First-principles data

* a free-standing (001) film of 6 cation layers cut from tetragonal (P42/nmc) HfO2, indexed on a 3.6 × 3.6 × 5.2 Å cell, with 2 H2O taken up on each face per 25 Å² cell: r2SCAN+rVV10 (remark: not checked against measurements; the film left that phase as it relaxed, and what it became depends on the search; sensitive to the arrangement of H) abs(E_vac(top face) − E_vac(bottom face)) 0.82 eV